First-principles data

Ti3GeO8 [P2/m], temperature: 300, grain: 20 | r2SCAN | maximum directional lattice thermal conductivity at 300 K from the Boltzmann transport equation with r2SCAN 8.76 W/mK | κ_L (avg., isotopically pure, 300 K, r2SCAN-BTE) 5.92 W/mK | fractional four-phonon contribution to the inverse lifetime of heat-carrying phonons at 300 K from Boltzmann transport theory at the r2SCAN level 17.4 % | phonon MFP at 50% of cumulative κ_L at 300 K from the Boltzmann transport equation with r2SCAN 6.3 nm | aa component of the lattice thermal conductivity tensor at 300 K (BTE with r2SCAN force constants) 4.09 W/mK | lattice thermal conductivity along the b axis at 300 K (BTE, r2SCAN) 8.76 W/mK
barium manganate(V) [R-3m, No. 166], (0001) slab | r2SCAN | ionization potential (IP) 3.0 eV
(111) MnFeCo2 surface [Fm-3m, No. 225] | r2SCAN | E_surf 2.8 J/m2
CaZrAs2 [R-3m, No. 166] | r2SCAN+rVV10 | average volume per atom 23 Å3/atom
BaAgTeF [P4/nmm, No. 129] | r2SCAN+rVV10 | E_f -2.2 eV/atom
(101) iron diboride surface [Pnma, No. 62], spin-restricted | PBEsol | E_surf 3.2 J/m2
RbKSn2O3 [R-3m, No. 166] | QSGW with the vertex | fundamental gap from vertex-corrected quasiparticle self-consistent GW 3.03 eV | smallest direct gap in vertex-corrected quasiparticle self-consistent GW 3.03 eV
Ca2ZrO4 [P4122, No. 91] | r2SCANh | calculated bandgap energy 5.6 eV
Cu2Ga2Te3S [C2, No. 5] | HSEsol, of the electrons alone, at long wavelengths | Δn 0.029 | index of refraction (n) 2.991
Mg4VO5 [C2/m], temperature: 300 | Boltzmann equation in r2SCAN+U | mean relative phonon linewidth at 300 K (BTE, r2SCAN+U) 0.68 % | wave-like tunneling fraction of the lattice thermal conductivity at 300 K from the Boltzmann transport equation with r2SCAN+U 1.82 %
gamma-TiCu | r2SCAN | 300 K resistivity of 8-nm-wide square nanowires from r2SCAN, corrected for spin-orbit interaction where applicable 27.3 uOhm cm | electron Drude lifetime τ_D at T = 300 K from r2SCAN, with spin–orbit correction if any 14.1 fs | phonon-limited electrical resistivity at 77 K from the Ziman formula 2.31 uOhm cm | plasma frequency (r2SCAN, with any SOC correction) 4.32 eV | d ln ρ_e-ph/dT at T = 300 K (r2SCAN, SOC-corrected where applicable) 0.380 % per K | resistivity anisotropy ρ_max/ρ_min (r2SCAN, with any spin-orbit correction) 1.57
Sc3TaN4 [Pm-3m, No. 221] | r2SCAN | modulus of rigidity (G) 191 GPa | E 457 GPa
SrNb2O4 [Pbcm, No. 57] | r2SCANh | high-frequency dielectric constant 7.62 | lowest zone-center optical phonon frequency 44 1/cm | highest phonon frequency at Γ with the non-analytical term correction 718 1/cm
GaAl3P4 [P-43m], start: r²SCAN, carriers: electrons | G0W0 from r2SCAN | G0W0 electron effective mass along the lightest direction 0.43 m₀ | G0W0 electron effective mass along the heaviest direction 0.43 m₀ | assured m*_DOS,e (G₀W₀) 1.05 m₀ | G0W0 Fermi surface complexity factor for electrons 3.8 | assured G₀W₀ conduction-band complexity factor 3.8
(001) Ti4AlC2 surface [Cmcm, No. 63] | r2SCAN | E_surf 2.0 J/m2
Mg2Sn2As3P [C2] | HSE06 | calculated E_g (direct) 1.44 eV
Zn2TiON2 [P21] | r2SCAN | bulk elastic modulus 155 GPa
Zn4TeSe3 [I-42m, No. 121], temperature: 300 | r2SCAN | lattice contribution to the c-axis thermal conductivity at 300 K from Boltzmann transport theory at the r2SCAN level 12.54 W/mK
(114) scheelite-type barium tungstate surface | r2SCAN | E_surf 0.6 J/m2
KLiTiF6 [P21/c, No. 14] | TASK | calculated energy difference ΔE_g between the smallest direct and fundamental band gaps in TASK 0.00 eV
langasite-type STGS | HSE06 | calculated bandgap energy 5.8 eV
chalcopyrite CdGeAs2 [I-42d] | HSE06 | E_f -0.1 eV/atom [expt.: formation enthalpy = -64.8 kJ/mol]
Mg2CdSe3 [Cc, No. 9] | phonons at Γ and the response to a field (r2SCAN+rVV10) | low-frequency dielectric constant used as input to AMSET 7.5 | effective polar-mode energy E_po 32 meV
Zn2Sn2Sb3P [C2], temperature: 600, bands: hse06, doping: 19 | Boltzmann transport at a constant relaxation time (r2SCAN's bands fitted to HSE06's, with spin-orbit coupling) | thermoelectric power from the band structure alone for 10¹⁹ holes/cm³ at 600 K 266 μV K⁻¹ | conductivity effective mass m*_c for 10¹⁹ cm⁻³ p-type doping at 600 K 0.30 m₀ | p-type complexity factor N_v*K* at 600 K and p = 10¹⁹ cm⁻³ 1.5 | maximum p-type power factor at 600 K (τ = 10 fs) 15.4 μW/(cm K²) | maximum p-type power factor along the best axis at 600 K (τ = 10 fs) 17.9 μW/(cm K²) | ratio of the maximum p-type power factor along the best axis to the worst-axis power factor at the same carrier concentration and 600 K 1.7